Computed values

With DFT-LDA, we obtain for C4 Si3 Ti1 (P3m1, #156) a hole mass (harmonic mean over directions) of 0.727 m_e.
With r2SCAN meta-GGA, we obtain for Ge1 Mg1 O6 Sn2 (R3, #146) a hole mass (harmonic mean over directions) of 1.990 m_e.
With DFT-LDA, we obtain for an ultrathin sheet of Cl6 Mg2 Zn1 (C2/m, #12) (thickness 1 layer) a hole mass (harmonic mean over directions) of 1.378 m_e.
With PBEsol+D3(BJ), we obtain for Br5 Cl4 Cs3 Mg3 (P-1, #2) a hole mass (harmonic mean over directions) of 1.078 m_e and an energy of mixing from CsMgCl3 and CsMgBr3 in the R-3m structure of 2.633 meV/atom.
With r²SCAN+rVV10, we obtain for an ultrathin sheet of Mo1 O8 V2 (Cm, #8) (2 layers thick) a hole mass (harmonic mean over directions) of 6.939 m_e.
Calculations on an ultrathin sheet of B1 N1 (P-6m2, #187) (2 layers thick) with GLLB-SC yield a hole mass (harmonic mean over directions) of 3.216 m_e.
Calculations on MgCdZn3S5 (R3m) with DFT-LDA yield a hole mass (harmonic mean over directions) of 0.523 m_e.
Calculations on CsKPdBr4 (Pmmm) with r2SCAN meta-GGA (remark: doubtful) yield a hole mass (harmonic mean over directions) of 3.010 m_e.
With DFT (PBE), we obtain for N2 Si1 Zn1 (P3m1, #156) a hole mass (harmonic mean over directions) of 0.596 m_e, a shear modulus (Hill average) of 91.82 GPa, a Young's modulus (Hill average) of 232.7 GPa, an elastic constant C11 of 301.1 GPa and an elastic constant C12 of 113.0 GPa.
With r²SCAN+D3(BJ), we obtain for a sheet of CdCl2 (P-4m2) (5 layers) a hole mass (harmonic mean over directions) of 1.183 m_e.
Calculations on Ga2 In1 O6 Sc1 (P-3m1, #164) with DFT (PBE) yield a hole mass (harmonic mean over directions) of 2.304 m_e.
Calculations on SnPbGe2Se4 (Pm) with DFT-LDA yield a hole mass (harmonic mean over directions) of 0.329 m_e, a shear modulus (Hill average) of 23.23 GPa, a Young's modulus (Hill average) of 58.71 GPa, a highest zone-centre vibration of the computed cell of 221.5 cm⁻¹, an energy of mixing from SnGeSe2 and PbGeSe2 in the Pmc21 structure of 1.458 meV/atom and a Poisson's ratio (Hill average) of 0.264.